First-principles data

[DFT-r2SCAN] Mg₃MnSe₄ (P2/c, #13): hole mass (at 8° from [101]) = 0.54 m_e, hole mass (along b) = 0.74 m_e, hole mass (at 8° from [10−1]) = 3.3 m_e
[DFT-r2SCAN] La₄N₂Se₂S (C2/m, #12): hole mass (at 2° from the normal to the bc plane) = 0.40 m_e, hole mass (at 2° from c) = 1.1 m_e, hole mass (along b) = 2.4 m_e
[DFT-r2SCAN] Ba₃NpN₄ (Pmn2₁, #31): hole mass (along a) = 0.42 m_e, hole mass (along c) = 1.8 m_e, hole mass (along b) = 2.2 m_e
[r2SCAN+rVV10] Cs2ZrBr4F2 (C2/m): hole mass (along b) = 2.1 m_e, hole mass (at 11° from the normal to the bc plane) = 2.2 m_e, hole mass (at 11° from c) = 5.4 m_e
[r2SCAN+rVV10] CH6N6O (P21/c): hole mass (along b) = 4.8 m_e, hole mass (along c) = 7.5 m_e
[r2SCAN+rVV10] RbPaOBr₄ (C2/m, #12): hole mass (along b) = 0.72 m_e, hole mass (at 2° from a) = 2.8 m_e, hole mass (at 2° from the normal to the ab plane) = 4.0 m_e
[DFT-r2SCAN] KScS₄ (P4/nbm, #125): hole mass (in the ab plane) = 0.30 m_e
[DFT-r2SCAN] La₆CoGe₂S₁₄ (P3, #143): hole mass (in the ab plane) = 3.5 m_e, hole mass (along c) = 4.2 m_e